{"compound": "isolated slab with 2 metal-atom layers built from bulk ferroelectric Pca21 ZrO2 in the (100) orientation", "system": "polar axis [001], F-substituted surfaces, 2 O per 26 Å² on each face exchanged for 2 F apiece", "method": "HSE06 on r2SCAN+rVV10 geometries", "remark": "not checked against measurements; the k-mesh can miss a band edge", "Eea relative to the bulk conduction-band edge (mean of both sides) [eV]": 5.00}
{"compound": "free-standing rutile (P42/mnm) SnO2(100) slab with 6 cation layers", "system": "adsorbate-free", "method": "one-shot HSE06 on r2SCAN+rVV10 orbitals and geometries", "remark": "not checked against measurements; a one-shot gap may be too wide; the k-mesh can miss a band edge", "electron affinity E_vac − EC (avg. of both sides) [eV]": 6.14, "computed bandgap (counting any surface states) [eV]": 3.06}
{"compound": "slab model of the monoclinic Hf0.5Zr0.5O2 (110) surface (P21/c, free-standing, 8 cation layers)", "system": "layer-by-layer Hf/Zr alternation, 1 O per surface exchanged for F (2 F per O) in a 38 Å² cell", "method": "one-shot HSE06 on r2SCAN+rVV10 orbitals and geometries", "remark": "not checked against measurements; the k-mesh can miss a band edge", "electron affinity (EA) from the bulk conduction band minimum, higher-vacuum-level face [eV]": 3.64, "EA (bulk band edge, lower-vacuum-level surface) [eV]": 3.60}
{"compound": "a free-standing (100) film of 6 cation layers cut from polar orthorhombic (Pca21) HfO2", "system": "polar axis c, with 2 NH3 taken up on each face per 25 Å² cell", "method": "HSE06 on r2SCAN+rVV10 geometries", "remark": "not checked against measurements; it may have no barrier to the lower form; sensitive to the arrangement of H; only metastable; the k-mesh can miss a band edge", "Eea relative to the bulk conduction-band edge (mean of both sides) [eV]": -0.75}
{"compound": "free-standing (100) film of 6 cation layers cut from body-centred tetragonal (P42/mnm) AlN", "system": "Miller indices referred to a 5.3 × 5.3 × 3.1 Å cell, clean surface", "method": "one-shot HSE06 on r2SCAN+rVV10 orbitals and geometries", "remark": "not checked against measurements; the k-mesh can miss a band edge", "Eea relative to the bulk conduction-band edge (mean of both sides) [eV]": 1.58}
{"compound": "free-standing slab model of the anatase (I41/amd) TiO2 (101) surface containing 4 cation layers", "system": "adsorbate-free", "method": "one-shot HSE06 on r2SCAN+rVV10 orbitals and geometries", "remark": "not checked against measurements; one-shot gaps come out too wide in this compound; the k-mesh can miss a band edge", "electron affinity E_vac − EC (avg. of both sides) [eV]": 4.17, "computed bandgap (counting any surface states) [eV]": 4.26}
{"compound": "free-standing (10-10)-cut membrane of corundum-structured Al2O3 (R-3c) comprising 8 cationic layers", "system": "Miller indices referred to a 4.8 × 4.8 × 13.0 Å cell, clean surface", "method": "r2SCAN+rVV10", "remark": "not checked against measurements; the k-mesh can miss a band edge", "Eea relative to the bulk conduction-band edge (mean of both sides) [eV]": 0.75}
{"compound": "free-standing fluorite (Fm-3m) CeO2(110) slab with 9 cation layers", "system": "adsorbate-free", "method": "one-shot HSE06 on r2SCAN+rVV10 orbitals and geometries", "remark": "not checked against measurements; one-shot gaps come out too wide in this compound; the k-mesh can miss a band edge", "Eea relative to the bulk conduction-band edge (mean of both sides) [eV]": 1.60}
{"compound": "free-standing α-PbO2-type (Pbcn) GeO2(001) slab with 4 cation layers", "system": "Miller indices referred to a 4.3 × 5.3 × 4.8 Å cell, clean surface", "method": "r2SCAN+rVV10", "remark": "not checked against measurements; it may have no barrier to the lower form; only metastable; the k-mesh can miss a band edge", "Eea relative to the bulk conduction-band edge (mean of both sides) [eV]": 5.91}
{"compound": "freestanding GaN thin film with (11-20) orientation and 5 cation layers derived from the wurtzite structure (P63mc)", "system": "adsorbate-free", "method": "HSE06 on r2SCAN+rVV10 geometries", "remark": "not checked against measurements; the k-mesh can miss a band edge", "Eea relative to the bulk conduction-band edge (mean of both sides) [eV]": 3.41}
{"compound": "free-standing (0001)-cut membrane of corundum-structured Ga2O3 (R-3c) comprising 6 cationic layers", "system": "reference cell for hkl: 5.0 × 5.0 × 13.4 Å, adsorbate loading per face: 1 HF per 22 Å²", "method": "r2SCAN+rVV10", "remark": "not checked against measurements; sensitive to the arrangement of H; the k-mesh can miss a band edge", "Eea relative to the bulk conduction-band edge (mean of both sides) [eV]": 6.25}
{"compound": "free-standing (01-11) film of 6 cation layers cut from hexagonal (P-3m1) La2O3", "system": "3.9 × 3.9 × 6.1 Å cell setting, 2×1 lateral supercell, uptake of 1 H2O per 55 Å² of each surface", "method": "r2SCAN+rVV10", "remark": "not checked against measurements; sensitive to the arrangement of H; the k-mesh can miss a band edge", "Eea relative to the bulk conduction-band edge (mean of both sides) [eV]": 1.09}
{"compound": "free-standing (100) film of 8 cation layers cut from body-centred tetragonal (P42/mnm) ZnO", "system": "Miller indices referred to a 5.5 × 5.5 × 3.3 Å cell, clean surface", "method": "one-shot HSE06 on r2SCAN+rVV10 orbitals and geometries", "remark": "not checked against measurements; the k-mesh can miss a band edge", "Eea relative to the bulk conduction-band edge (mean of both sides) [eV]": 4.57}